First-principles data

| Compound | Space group | Case | experiment | Functional | Remark | Result |
|---|---|---|---|---|---|---|
| monoclinic Ti4VCrN6 | C2/m | neutral Ti-site vacancy (site 2 of 2), 24-atom cell, μ_i = μ_i(pure element) | - | DFT-HSE06 | doubtful: it includes the strain energy of another functional's geometry | defect formation energy 3.5 eV |
| InAl4PSb4 | I-4 | - | - | WC | - | hole conductivity effective mass (directional harmonic mean) 0.196 m₀ |
| cubic Ca6Sn2O | Fm-3m | Pb replacing Sn, site fraction 1/8 | - | DFT-PBEsol | - | ΔE_sub 0.3 eV |
| rhombohedral La3SeO3 | R-3 | neutral native La interstitial, 28-atom cell, μ_i = μ_i(pure element) | - | DFT-HSE06 | doubtful: it includes the strain energy of another functional's geometry | defect formation energy 4.5 eV |
| (0001) C40 tantalum digermanide surface | - | t_film = 6.7 Å | bulk TaGe2 (C40, P6222): band gap = 0 eV (a metal, no gap) | DFT-r2SCAN | - | calculated E_g 0.0 eV |
| orthorhombic MgHf2O5 | Cmcm | - | - | MACE-MPA-0 (machine-learned potential) | - | enthalpy of formation -3.5 eV atom⁻¹ |
| monoclinic GaAlSTe2 | Cc | - | - | DFT-PBEsol | - | hole conductivity effective mass (directional harmonic mean) 0.411 m₀; G_VRH 17.02 GPa; polycrystalline Young's modulus (Hill) 41.77 GPa; highest Γ-point phonon frequency of the simulation cell 456.2 1/cm; isotropic Poisson ratio (VRH) 0.227; longitudinal acoustic velocity (polycrystalline average) 3.262 km s⁻¹ |
| TiTaNbMo6 | Fmm2 | (110) surface, 8.6 Å film | - | HSE12s | - | calculated E_g 0.0 eV |
| Rb3K2AuBi2 | R-3m | - | - | evGW0@r2SCAN | - | calculated width of the largest electronic gap close to E_F 0.970 eV; calculated E_gap (HOMO-LUMO) 0.970 eV |
| (001) orthorhombic La2In surface | Pnma | t_film = 9.8 Å | - | DFT-PBEsol | - | density of electronic states g(E) within roughly 0.2 eV on either side of the Fermi level 1.321 states/eV per atom |
| Ti4FeZn | P4/mmm | (110) surface, 6.2 Å film | - | DFT (LDA) | doubtful | work function 3.6 eV |
| (0001) rhombohedral Ta2W5 surface | R-3m | t_film = 12.9 Å | - | rMS-RPBEl | - | calculated E_g 0.0 eV |
| (010) monoclinic Hf2NiGe2 surface | C2/m | t_film = 7.8 Å | - | SG4 | - | work function 4.3 eV |
| delafossite AgInO2 | R-3m | (10-10) surface, 4.7 Å film | bulk AgInO2 (R-3m): band gap = 2.0 eV | DFT-PBEsol | - | calculated E_g 0.0 eV |
| cubic TaMnCoGa | F-43m | - | - | DFT-r2SCAN | - | volume 13 Å^3/atom |
| tetragonal LiAlO2 (lithium aluminum oxide) | I4_1/amd | - | - | DFT-HSE06 | - | calculated E_g 8.1 eV |